DFT results

- MgCdGe2P4 (I-4): a search for surface states (r2SCAN) (remark: may differ on a face or cut of like energy) computed energy depth to which empty surface states extend into the bandgap 0.70 eV, computed extent of occupied surface states into the band gap 0.00 eV, computed portion of the bandgap spanned by surface states 0.70 eV
- Al3O3N (R-3m): r2SCAN+rVV10 average volume per atom 9 Å³/atom